Computed values

CCSD(T)//ωB97X-D3(BJ) gives the gas-phase dissociation TeO2Cl2 → TeO2Cl + Cl (remark: not checked against measurements) a bond strength (BDE, 0 K) of 2.42 eV.
r2SCAN+rVV10 predicts that the reaction N-H* + HfCp(NMe2)3 → N-Hf(C5H5)(NMe2)2* + HNMe2 (HfCp(NMe2)3 = (cyclopentadienyl)tris(dimethylamido)hafnium) at a full inhibitor layer of 2,2,6,6-tetramethyl-3,5-heptanedione (enol) (bound by Hthd + NH2* → C11H19O2* + NH3; 1.7 per nm²), less one molecule per cell, on amorphous Si₃N₄ with 4.3×10¹⁴ cm⁻² NH₂ and 4.3×10¹⁴ cm⁻² NH (1.16 nm² supercell) (remark: one patch of a glass that a learned potential made; the reference layer relaxed to a lower form; the slab has a lower form) has a smaller reactive H-N separation at the transition state of 1.29 Å, a longer forming-or-breaking H-N distance at the TS of 1.30 Å, a smaller reactive Hf-N separation at the transition state of 2.21 Å and a longer forming-or-breaking Hf-N distance at the TS of 2.57 Å.
optB88-vdW//PBE0-D3(BJ) gives the gas-phase reaction CH3CHCCCH2 → CH3CCCCH + H2 (remark: not checked against measurements) a ΔH_298K of reaction of 132.9 kJ/mol.
ωB97M-V//ωB97X-D3(BJ) gives the gas-phase dissociative ionization e⁻ + AlH(OMe)2 → Al(OMe)2 + H⁺ + 2 e⁻ (remark: not checked against measurements) a thermochemical reaction threshold ΔE(0 K) of 17.21 eV.
rev-vdW-DF2 predicts that the dissociation of BH₂OC(CF₃)(CHC(CF₃)(O))* into hfac* and BH₂* on the Ir(211) surface (hfac: hexafluoroacetylacetonate) (remark: this method missed its lab check; a bond is so stretched that an adsorbate may be little more than its pieces; a lower path, on which other bonds change too, may exist; the barrier may be far too high, as the path may not begin at the reactant's lowest pose; further bonds break past the saddle) has an energy barrier for the surface reaction from the adsorbed initial state of 0.81 eV.
HSE06 (partly with r2SCAN force constants) + T-matrix and Boltzmann transport gives Y on Ga's site in ZnInGaO4 in R3m (ordered model, neutral, 1e20 defects/cm³, averaged over directions) (remark: the same calculation in r2SCAN missed its lab check; the real, disordered material conducts heat much less well) a κ_lat at 300 K with the defects modeled as pure mass disorder of 25.2 W/(m·K) and a κ_lat at 300 K with the defect modeled as a pure force-constant perturbation of 23.4 W/(m·K).
a collision-limit estimate on r2SCAN-D4//PBE0-D3(BJ) gives the gas-phase reaction Mn(dmae)2 → Mn(dmae) + dmae (dmae: 2-dimethylaminoethoxo) (remark: not checked against measurements; the functionals disagree widely) a log10 of the upper-bound first-order rate constant (s⁻¹) in the high-pressure limit at 200 °C of -21.6, a log10 of the upper-bound first-order rate constant (s⁻¹) in the high-pressure limit at 300 °C of -14.2 and a log10 of the upper-bound first-order rate constant (s⁻¹) in the high-pressure limit at 400 °C of -8.9.
r2SCAN+rVV10 predicts that originally bare TiN(100) in which 8.4 N per nm² were replaced by 3 F apiece (0.71 nm² surface cell) (remark: a rebuilt layer, which a real surface needn't reach; from a provisional projection) has a pre-modification mean ICOHP of the back bonds to N that survive, at surface Ti that becomes bonded to 1 added F of -3.11 eV and a post-modification mean ICOHP of surviving back bonds to N at surface Ti bonded to 1 added F of -3.40 eV.
LC-ωPBE-D3(BJ)/SMD//B3LYP-D4 predicts that the aqueous reaction Si(NHSiH₃)₂(NH₂)-NH₂ + HF + H₃O⁺ (Si–N cleavage, silicon nitride cluster model) (3 further explicit waters, etchant at 1 mol/L, its parts already together, a second alternative to the lowest path found, associative path) (remark: this method missed its lab check; rough, as a constrained structure stands in for a saddle; ωB97M-V's Si-N barriers are far below those from measured etch rates) has a largest free energy barrier at 25 °C measured from the reactants or any preceding minimum of 45.2 kJ/mol.
RPBE + a Boltzmann size-effect model predicts that CrB-type yttrium monosilicide (orientation-averaged, single crystal, diffuse surface scattering (p = 0)) (remark: not checked against measurements; its bulk resistivity comes from a calculation that missed its lab check) has a thin-film resistivity at 295 K and 5 nm thickness of 78.9 uOhm cm, a thin-film resistivity at 295 K and 10 nm thickness of 60.7 uOhm cm, a thin-film resistivity at 295 K and 20 nm thickness of 51.2 uOhm cm and a thin-film resistivity at 295 K and 50 nm thickness of 45.8 uOhm cm.
LDA on r2SCAN+rVV10 geometries gives a short-circuited SrMoO₃/PbTiO₃/SrMoO₃ (001) capacitor with a tetragonal P4mm film and SrO-terminated electrodes (TiO₂-terminated film of 17 cation planes, cubic perovskite SrMoO₃ electrodes coherently strained to the film, sharp interfaces, monodomain) (remark: the same calculation in HSE06 missed its lab check; sensitive to the k-mesh; carriers spilled into the film in r2SCAN+rVV10, so barriers and fields reflect a pinned band edge, not the interface) an electron SBH at the interface on the tail side of the polarization vector of 0.40 eV, a conduction-band offset from the electrode Fermi level (P toward the interface) of -0.54 eV, a hole SBH at the interface on the tail side of the polarization vector of 1.15 eV and a Schottky barrier for holes Φ_Bp (P toward the contact) of 2.10 eV.
r2SCAN with semicore states gives an O atom (bonded to 3 In at 2.03 to 2.13 Å) (the highest in coupling of 3 such) in amorphous In₂O₃ (pristine, quenched model 4) (remark: such values missed their lab check; a learned potential made the glass) a ¹⁷O quadrupole coupling C_Q (eQV_zz/h) of 5.96 MHz.
HSE predicts that Cu replacing C in 4H-carborundum (4H structure, copper off-center at the quasicubic carbon site, in the +3 charge state) (remark: from a small supercell, whose images affect the defect strongly) has a distance r(Cu–Si) to the nearest Si (counting atoms neighbouring Cu or its initial position) of 2.28 Å, a longitudinal spring constant between copper and its nearest silicon atom among the neighbors of its relaxed and initial positions of 6.9 eV/Å², a Cu–Si distance for the 2nd to 4th nearest Si atoms among the neighbors of Cu and of its initial site of 2.32 Å and a k_stretch(Cu–Si) for the 2nd–4th closest Si to Cu among those adjacent to it or to its initial site of 5.5 eV/Å².
a collision-limit estimate on ωB97M-V//PBE0-D3(BJ) predicts that the gas-phase reaction PI3 → PI2 + I (remark: not checked against measurements) has a log10 of the upper-bound first-order rate constant (s⁻¹) in the high-pressure limit at 200 °C of -2.0, a log10 of the upper-bound first-order rate constant (s⁻¹) in the high-pressure limit at 300 °C of 1.3 and a log10 of the upper-bound first-order rate constant (s⁻¹) in the high-pressure limit at 400 °C of 3.6.
r²SCAN predicts that an O atom (bonded to 3 In; 2.70 Å from the defect) at an O vacancy holding one H (charge +1; as H on metal; the missing O was bonded to 4 In; nearest metals In at 2.1 Å, In at 2.2 Å, In at 2.3 Å, In at 3.0 Å and Ga at 3.3 Å) in amorphous In-Ga oxide (In:Ga = 3:1) (remark: not checked against measurements; a learned potential made the glass; without the cell's charged background, about 0.2 eV higher per unit of positive charge; with the core hole its sign may differ) has an O 1s binding energy shift without final-state effects, relative to the O average in the defect-free film of -0.38 eV and an initial-state oxygen 1s core-electron binding energy minus that of the same atom without the defect of 0.10 eV.
CCSD(T)//ωB97X-D3(BJ) predicts that electron-attachment-induced dissociation of gaseous NiH into H⁻ and a neutral nickel atom (remark: not checked against measurements) has a thermochemical reaction threshold ΔE(0 K) of 2.16 eV.
PBE0-D3(BJ)/SMD//B3LYP-D4 predicts that the solution reaction HBr + Mo(O)₂(OH)(OMo(O)₂(OH)) → Mo(O)₂Br(OH) + Mo(O)₂(OH)₂ (solvent: water) (purely implicit solvation in pure water, undissociated molecules at 1 M) (remark: checked against only a few measurements) has a ΔG_rxn at 25 °C of -17.0 kJ/mol.
r2SCAN+rVV10 predicts that fluorinated α-Al2O3(0001), with 15.3 bridging F per nm², after adsorbing 1.5 HF per nm² (1.37 nm² cell) (remark: a rebuilt layer, which a real surface needn't reach) has a vacuum level offset between the modified and unmodified surfaces (modified minus unmodified), referenced to the bulk-like region of the slab of -0.71 eV.
HISS predicts that an O interstitial in low quartz (silicon(IV) oxide) (total magnetization (μB): 1 for q = -1, 0 for q = -2, metastable minimum for q = -1) (remark: such barriers missed their lab check, and real ones can be far lower) has a classical barrier to electron trapping by the defect in charge state -1, from configuration-coordinate curves of 0.26 eV, a nonradiative electron capture barrier in the Marcus approximation, charge state -1 before capture of 0.34 eV and an activation barrier for capture of a hole at charge -2, Marcus model of 0.97 eV.
r2SCAN+rVV10 predicts that the reaction N(surface) + 3/2 Br2(g) → 3 Br(surface) + 1/2 N2(g) on initially bare AlN(10-10), after replacing 2.2 N per nm² by 3 Br each (0.93 nm² cell) (remark: not checked against measurements) has an average ΔE of reaction over the coverage range from zero to the present coverage of -5.51 eV.
r²SCAN gives As on Ge's site next to a vacancy of O in rutile GeO2 in P42/mnm (in its lowest form at each charge) (remark: not checked against measurements) a relaxation volume at charge +1, Fermi level at the top of the valence band of 3.9 Å³, a relaxation volume of the defect with charge +1, electron chemical potential at the CBM of 12.2 Å³, a change in formation energy per unit tensile biaxial strain in the (001) plane for charge state +1 with the Fermi level at the valence band maximum of -112 meV/% and a linear coefficient of E_f(ε) for uniaxial stress in the [100] direction, ε > 0 in tension, charge state +1, ε_F at the VBM of -30 meV/%.
r2SCAN+rVV10 predicts that the reaction Hf(OtBu)4 → C16H35HfO4* + H* (by C-H scission; Hf(OtBu)4 = tetrakis(tert-butoxo)hafnium) at a full inhibitor layer of aniline (bound by aniline → C6H6N* + ½ H2; 5.4 per nm²), less one molecule per cell, on clean Cu(111) (1.48 nm² supercell) has a TS bond length of the reacting C–H pair of 1.88 Å, a TS bond length of the reacting H–Cu pair of 1.81 Å and a TS bond length of the reacting C–Cu pair of 2.18 Å.
LDA on r2SCAN geometries gives the I_2 stacking fault on (0001) in hexagonal zinc monoxide in No. 186 an electron potential energy discontinuity at the fault, positive if higher on the cation-face side of -0.147 eV.
r2SCAN+rVV10 predicts that wurtzite-structure AlN containing 25 at.% magnesium and 12.5 at.% tantalum relative to total cations ((0001) monodomain film, in-plane biaxial strain +3%, a single quasi-random Al₃₀Mg₁₂Ta₆N₄₈ configuration) (remark: not checked against measurements) has a stiffness tensor element c11 of 275 GPa, a stiffness tensor element c12 of 107 GPa, a stiffness tensor element c13 of 115 GPa, a stiffness tensor element c33 of 131 GPa and a stiffness tensor element c44 of 112 GPa.